{"compound": "BaN2", "space_group": "C2/c", "method": "DFT-PBEsol", "net moment [μB per atom]": 0.0}
{"compound": "Sc3Cu2Ga", "space_group": "P-3m1", "method": "DFT-r2SCAN", "energy of formation [eV per atom]": -0.4}